Simulation summary

rutile SnO2 [P42/mnm], Ga on Sn's site next to In on Sn's site, charge -1, spin 1/2, about Cs symmetry, nucleus: Sn with 6 O at 2.04 to 2.07 Å, 4.78 Å from the atom with the most spin | r2SCAN on HSE06 geometries (remark: the isotropic part lacks core polarization) | ¹¹⁹Sn isotropic hyperfine parameter 19.8 MHz | ¹¹⁹Sn dipolar hyperfine coupling T (A∥ = a_iso + 2T) 0.46 MHz